Computed values

N-substituted GaAs (F-43m, 1.56% N occupancy on the As site, 3.4×10²⁰ cm⁻³), periodically doped with neutral impurities, r2SCAN cell parameters from before doping, excluding SOC by r2SCAN (remark: not checked against measurements) -> ratio of doped to pristine conduction band velocity where EF would lie with one electron per dopant, corrected for the array's zone folding 0.96, unfolded CB spectral weight at EF assuming 1 e⁻ per dopant 95 %, N character of the CB (at EF for 1 e⁻ per dopant) 2.1 %, contribution of the replaced host atom to the conduction band before doping, at the Fermi level for one electron per dopant 0.6 %
oxygen vacancy in amorphous mixed Ga–Zn oxide, metal ratio Ga:Zn = 5:1 by HSE06 (remark: a learned potential made the glass; not checked against measurements) -> standard deviation over sites of the lowest single-hop vacancy migration barrier, charge +2 0.44 eV
splitting of the free WI⁺ molecular ion into a singly charged tungsten cation and a neutral iodine atom by ωB97M-V//ωB97X-D3(BJ) (remark: not checked against measurements; includes a large, rough spin-orbit shift) -> ΔE of dissociation at 0 K 2.80 eV
amorphous HfO2 with 6.7 OH/nm², reaction [C4H10O3P]* + Ru(tmm)(CO)3 → [C4H10O3P]Ru(tmm)(CO)2* + CO (Ru(tmm)(CO)3 = tricarbonyl(trimethylenemethane)ruthenium) at a full inhibitor layer of butylphosphonic acid (bound by BuPO3H2 + OH* → PC4H10O3* + H2O; 3.3 per nm²), less one molecule per cell,, simulation cell cross-section 1.19 nm² by ωB97M-V//r2SCAN+rVV10 (remark: not checked against measurements; an unconfirmed saddle; one patch of a glass that a learned potential made) -> TS energy relative to separated reactants 0.83 eV, activation energy Ea referenced to the adsorbed state 1.59 eV